DFT results

When ilmenite-type zinc metagermanate in R-3, No. 148 is calculated with DD-r2SCANH, the calculated minimum direct band gap is 5.845 eV.
When Zr2V2CN in P2/m, No. 10 is calculated with SevenNet-0 (machine-learned potential), the ΔEf is -0.76 eV per atom.
When Mg2LaY3 in P4/mmm is calculated with r2SCAN+SOC, the average volume per atom is 30.4 Å3/atom.
When In3AlAs4 in R3m, No. 160 (uniaxial ε_[11-20] = +2.4%, ε⊥ = 0) is calculated with PBEsol, the min. optical phonon freq. at Γ (imag. as negative) is 36.04 cm⁻¹.
When AsSeCl in P3m1, No. 156 is calculated with HSE06+D3, the average volume per atom is 24.3 Å3/atom.
We ran MACE-MPA-0 (machine-learned potential) on NiCu6Zn in P4/mmm, No. 123 and found that its shear modulus (VRH average) is 49.03 GPa, its polycrystalline Young's modulus (Hill) is 130.6 GPa, its single-crystal elastic constant C11 is 218.2 GPa, its single-crystal elastic constant C12 is 54.57 GPa, its single-crystal elastic constant C13 is 115.2 GPa and its single-crystal elastic constant C33 is 160.1 GPa.
We ran PET-OMat-S (machine-learned potential) on AlBN2 in Pmn2_1, No. 31 (at a pressure of 8 GPa) and found that its average volume per atom is 7.9 Å3/atom.
We ran PBEsol on MgRhSi in P-62m (remark: doubtful) and found that its basal-plane ρe-ph at 300 K is 74.90 uOhm cm, its ρph(300 K) along c is 44.86 uOhm cm, its electron-phonon mass enhancement parameter λ is 1.081 and its conduction-electron mean free path at 300 K is 3.322 nm.
We ran HSE06 on RbCd5 in P6/mmm (on the lattice of RbAu5) and found that its DOS within ~0.2 eV of EF is 0.386 states/eV per atom.
We ran r2SCAN+SOC on Ag3TaS3Se in R3m, No. 160 and found that its average volume per atom is 28.5 Å3/atom.
When Pb4SnTe5 in R-3m, No. 166 is calculated with r²SCAN (remark: without LO-TO splitting), the highest Γ-point phonon frequency is 127 cm⁻¹.
We ran PET-OMat-S (machine-learned potential) on Mg4N2Se in Cmcm, No. 63 (remark: without LO-TO splitting) and found that its highest Γ-point phonon frequency is 591 cm⁻¹.